DFT results

RPBE on r2SCAN+rVV10 geometries predicts that a shorted capacitor of wurtzite Al0.67Sc0.33N (0001) between Ru(0001) electrodes (8 cation planes thick, ordered alloy with zigzag chains of the rarer cation, hcp Ru strained to fit the film, abrupt single-domain model, with 1/3 N added for each outermost cation at its top interface, polarized away from the top interface) (remark: not checked against measurements; includes any change in the interface's reconstruction) has an excess-N formation energy E$_f$ relative to the stoichiometric interface (μ$_N$ from N$_2$ at 0 K, uncorrected) of 1.43 eV per N added.